HSE06 on r²SCAN geometries run on melt-quenched amorphous InGaZnO4 (quench rate 270 K/ps), O atom (bonded to 1 In, 1 Ga and 2 Zn at 1.83 to 2.24 Å), defect-free quenched configuration #3 (remark: such values missed their lab check; a learned potential made the glass) finished: C_Q (e²qQ/h) of ¹⁷O = 2.91 MHz